formula & space group & case & functional & result \\
\hline
Mg2CdHgZnSe5 & Cm & - & GGA-PBEsol & average distance from the Se site to its 4 nearest neighbors 2.575 Å \\
Si2MoVN4 & P3m1 & - & r2SCAN meta-GGA & volume 10.5 Å^3/atom \\
AgCu2AsTe4 & I-42m, #121 & - & MACE-MPA-0 (machine-learned potential) & volume 28.9 Å^3/atom \\
ZrTe & P4/nmm & +2.4% biaxial strain in the (001) plane, other dimensions held & DFT-LDA & total energy per atom referenced to zero strain 19.37 meV per atom; mean in-plane normal stress in the tension-positive convention 5.151 GPa \\